DFT results

Calculations on the reaction Ir(MeCp)(cod)* + O* → Ir(cod)* + cyclo[C(CH3)CH(O)CHCHCH]* on Ir(100) (cod: 1,5-cyclooctadiene) with optB88-vdW//rev-vdW-DF2 (remark: the same calculation in rev-vdW-DF2 missed its lab check; the path may rise further; only an estimate, as no saddle converged; the top lies below the separated reactants or products) yield an activation energy relative to the separately adsorbed reactants of -0.05 eV.

With r²SCAN+rVV10//rev-vdW-DF2, we obtain for cyclo[C(CHCHO)CHCHCHCH](ads) + O(ads) → cyclo[C(CHCO)CHCHCHCH](ads) + OH(ads) on Rh(100) (remark: the same calculation in rev-vdW-DF2 missed its lab check) an activation energy relative to the separately adsorbed reactants of 1.19 eV.